Calculations on the N_Se-Cl_Se complex in sphalerite zinc selenide (charge 0, Cs symmetry, local vibrational mode: the 4th highest of 4, mostly of atoms other than the defect's N) with r2SCAN (remark: may lie within the host's longitudinal optical band) yield a harmonic vibrational wavenumber of 263 cm⁻¹.
Calculations on the band of the wag of CH2 bonded to two C (one mode per cell) at the reacting site after the step O-H* + O-Si(nPr)Cl2* → (O)2Si(nPr)Cl* + HCl (earlier: Si(nPr)Cl3 binds at O-H and loses Cl as HCl) on amorphous SiO2 with 4.1 OH per nm² (1.5 nm² cell) with rev-vdW-DF2 (remark: such values missed their lab check in r2SCAN+rVV10; one small patch, and a learned potential made the glass; the product may have lower forms) yield an ω_harm of 1330 cm⁻¹.